DFT results

sodium-doped Cu<sub>2</sub>O with a dopant concentration of 10^18 cm⁻³, annealed at 400 °C after growth at 900 °C, an anion share of 0.2 and a hydrogen partial pressure of 10^−2 bar by VASP (PBEsol) (remark: hydrogen from H2 or its compound with the anion, whichever gives it the lower chemical potential) => acceptor ionisation energy 0.145 eV